{"compound": "hydroxylated monoclinic HfO2(001), with 7.6 bridging OH per nm²", "system": "C atom (in C4HF6; bonded to 2 C and F) of reacted hexafluorobutadiene (turned into C4HF6 (with H from the slab, on Hf and O)), coverage 0.95 per nm²", "method": "HSE06 ΔSCF on r²SCAN+rVV10 geometries", "remark": "not checked against measurements; other products may be lower", "core-level C 1s binding-energy shift relative to C bonded to 2 C and F in gaseous C4F6 [eV]": -0.98}
{"compound": "amorphous InGaO_x (In/Ga = 2/1)", "system": "O atom (bonded to 2 In and 1 Ga; 2.66 Å from the defect) at an O vacancy holding two H (charge +2; as one H on metal and a hydroxyl; the missing O was bonded to 2 In and 2 Ga; nearest metals Ga at 1.9 Å, In at 2.2 Å, In at 2.3 Å, Ga at 3.3 Å and Ga at 3.5 Å)", "method": "HSE06 on r²SCAN geometries", "remark": "such values missed their lab check; a learned potential made the glass", "¹⁷O quadrupole coupling constant (C_Q) [MHz]": 5.70}
{"compound": "vacant Si site near the boundary between Si3N4 and a Si(001) substrate", "system": "Δz = 3.8 Å into Si from interface 1, site with coordination 4 (all Si)", "method": "TASK", "remark": "one site in one model; a metastable level in HSE06; the defect moves or rebonds away from this site; includes a wider rearrangement of the stack; the carrier is trapped on other atoms nearby; not converged with the cell's size; the same calculation in HSE06 missed its lab check", "Fermi energy relative to the Si VBM at which charge states +1 and 0 are equally stable [eV]": 0.02}
{"compound": "clean GaAs(110) surface", "system": "reaction AsH3(g) → AsH2* + H* (dissociative adsorption; AsH2 goes to the Ga atom and H to the As atom) at two top atoms that face each other across a trough (bare Ga and bare As), periodic surface cell, 1.35 nm²", "method": "r²SCAN+rVV10", "R(As-Ga) in the transition-state geometry, new bond [Å]": 2.48, "R(H-As) in the transition-state geometry, new bond [Å]": 1.72, "transition-state interatomic distance of the As–H bond broken in the reaction [Å]": 1.94, "νi(TS), lower bound [cm-1]": 505}
{"compound": "SiO2 on Si0.5Ge0.5(001) strained to Si", "system": "Si dangling bond (backed by two Si and one Ge, a centre of the Pb family) near the interface, 0.9 Å into the Si0.5Ge0.5 from interface 1, total charge -1, reaction: Si-H + H in a bond of the channel → bare Si + H2", "method": "HSE06", "remark": "one path at one site in one model; the bonds that change differ from those named; this method missed its lab check", "forward activation energy [eV]": 0.92}
{"compound": "otherwise adsorbate-free GaSb(110) surface", "system": "reaction Ga(C2H5)2* → GaC2H5* + H* + C2H4(g) (β-hydride elimination; the group's β H atom goes to a surface Ga atom that is three or more bonds from its site) at two bonded surface atoms (Ga-H and Sb-Ga(C2H5)2), periodic surface cell, 1.58 nm²", "method": "r²SCAN+rVV10", "zero-point correction to the activation barrier [eV]": -0.17, "ΔZPE of reaction (to separated products) [eV]": -0.21}
{"compound": "one H₂O impurity, intact or dissociated to a hydroxyl pair, in a-In-Zn-O (In:Zn = 2:1)", "system": "mean over sites next to voids, EF = E_CBM, referenced to gas-phase water", "method": "HISS", "remark": "a learned potential made the glass; not checked against measurements, and a related check on crystals missed; without dispersion", "formation energy, charge 0, as two hydroxyls [eV]": -1.38, "E^f(q = 0) for the non-dissociated molecule [eV]": -0.66}
{"compound": "clean monoclinic ZrO2(-111) slab", "system": "F atom (bonded to C; one of 2 alike) of intact adsorbed CHF3, at a coverage of 0.75/nm²", "method": "r²SCAN ΔSCF on r²SCAN+rVV10 geometries", "remark": "not checked against measurements", "ΔBE(F 1s) vs. F bonded to C in CHF3(g) [eV]": -0.46, "initial-state contribution to the F 1s core-level shift relative to F bonded to C in gas-phase CHF3 [eV]": 0.72, "final-state effect on the F 1s core-electron binding energy shift from F bonded to C in gaseous CHF3 [eV]": -1.18}
{"compound": "ordered Hf0.5Zr0.5O2", "space_group": "Pc, No. 7", "system": "Pt atom occupying a Hf lattice site (Pt_Hf), polar orthorhombic phase, Hf and Zr in alternate (001) planes, charge -3, spin 1/2, about C1 symmetry, nucleus: O with 2 Zr at 2.08 to 2.13 Å and 1 Hf at 2.14 Å, 2.71 Å from the atom with the most spin", "method": "DD-PBE0 on HSE06 geometries", "remark": "this charge is never the stable one", "isotropic ¹⁷O HFCC [MHz]": -9.03, "¹⁷O dipolar hyperfine coupling T (A∥ = a_iso + 2T) [MHz]": -1.28, "¹⁷O quadrupole coupling constant [MHz]": -1.37, "∫(ρ↑ − ρ↓) dV over the atom's Voronoi cell [electrons]": 0.012}
{"compound": "ZrSi2", "space_group": "Cmcm", "system": "In on Si's site, the lowest of the inequivalent sites", "method": "PBEsol on r²SCAN geometries", "remark": "not checked against measurements", "solution energy of In relative to bulk In and bulk Si [eV]": 0.78}
{"compound": "the reaction Ru(CO)4* → Ru(CO)3* + CO* on Ru/Si-terminated CsCl-type RuSi(110) precovered with 16.5 Ru per nm²", "system": "0.97 nm² cell", "method": "harmonic transition-state theory on rev-vdW-DF2", "remark": "this method missed its lab check on clean surfaces' barriers; the program warned about an electronic state; may be too fast, as any rise to the separated fragments isn't counted", "log10 of the reactive sticking coefficient at 300 °C": 0.0}
{"compound": "H at the Σ11 (332)[1-10] symmetric tilt grain boundary in fcc Cu", "system": "one solute atom per 1.20 nm²", "method": "RPBE", "remark": "the same calculation in r2SCAN missed its lab check", "segregation energy from interstitial solution in bulk copper to the energetically most favourable site (negative if bound) [eV]": -0.13}